At the DFT (r2SCAN) level, Mg on Al's site next to a vacancy of N in wurtzite AlN in P63mc (charge 0) (remark: such values missed their lab check, which had only other elements) shows an Al 2p ΔBE (initial state, defective minus perfect crystal, 3-atom average at 2.4 Å from the defect center) of 0.62 eV, an Al 2p ΔBE (initial state, defective minus perfect crystal, 2-atom average at 3.2 Å from the defect center) of -0.17 eV and an Al 2p ΔBE (initial state, defective minus perfect crystal, 2-atom average at 3.7 Å from the defect center) of -0.20 eV.
At the DFT (r2SCAN) level, a nearest-neighbor V_O–V_O pair in α-Al₂O₃ (q = +2) (remark: such values missed their lab check, which had only other elements) shows an Al 2p ΔBE (initial state, defective minus perfect crystal, 2-atom average at 1.4 Å from the defect center) of 0.69 eV, an Al 2p ΔBE (initial state, defective minus perfect crystal, 2-atom average at 2.9 Å from the defect center) of 0.92 eV and an Al 2p ΔBE (initial state, defective minus perfect crystal, 2-atom average at 3.3 Å from the defect center) of 1.00 eV.
According to DFT (r2SCAN), a C_As center in zinc-blende AlAs in F4̄3m (q = -1) (remark: such values missed their lab check, which had only other elements) has an Al 2p ΔBE (initial state, defective minus perfect crystal, 4-atom average at 2.0 Å from the defect center) of -0.38 eV.